Ta₂AgLiO₆ in R3, rhombohedral, Mo-for-Ta substitution (site 1 of 2), 1 in 8 / PBEsol / substitution energy 3.74 eV
ScMg₃ in Pm3̄m, cubic, Pb-for-Mg substitution, 1 in 24 / PBE (remark: doubtful: it includes the strain energy of another functional's geometry) / substitution energy -0.76 eV